Within r2SCAN ΔSCF on r2SCAN+rVV10 geometries, a Ta atom (in C12H29N3Ta; bonded to 3 N, and to O of the surface) of reacted Ta(NtBu)(NEt2)3 (split into C12H29N3Ta (on O and Zr) and C4H10N (on Zr)) on ZrO2(-111) (monoclinic, clean surface) (adsorbed at an areal density of 0.56/nm²) (remark: not checked against measurements; other products may be lower; less sure for a transition metal in a compound) is found to have a core-level Ta 4f7/2 binding-energy shift (relative to Ta bonded to 4 N in gaseous Ta(NtBu)(NEt2)3) of 1.17 eV, an initial-state part of the Ta 4f7/2 shift (relative to Ta bonded to 4 N in gaseous Ta(NtBu)(NEt2)3) of 2.06 eV and a final-state (screening) part of the Ta 4f7/2 shift (relative to Ta bonded to 4 N in gaseous Ta(NtBu)(NEt2)3) of -0.89 eV.
A Ta atom (bonded to 5 Cl, and to N and 2 Ta of the surface) of intact adsorbed TaCl5 on clean cubic TaN(100) in a distorted geometry (adsorbed at an areal density of 0.65/nm²) was studied in PBEsol ΔSCF on r2SCAN+rVV10 geometries (remark: its lab check passed, but had no case like this; the thin slab distorts; the surface is metastable, as it has a lower form; the slab is probably too thin, so it may be 0.4 eV off; less sure for a transition metal in a compound), where its Ta 4f7/2 BE shift from the substrate signal equals -0.31 eV.
A Ta atom (bonded to 5 Cl, and to F of the surface) of intact adsorbed TaCl5 on fluorinated m-HfO2(-111) slab with 18.3 F atoms per nm² of surface (adsorbed at an areal density of 0.76/nm²) was studied in HSE06 ΔSCF on r2SCAN+rVV10 geometries (remark: not checked against measurements; the surface is metastable, as it has a lower form; partly dissociated, with a bond stretched by over 18%; a bond of the surface opens; less sure for a transition metal in a compound), where its Ta 4f7/2 CLS relative to Ta coordinated to 5 Cl in an isolated TaCl5 molecule equals 0.57 eV.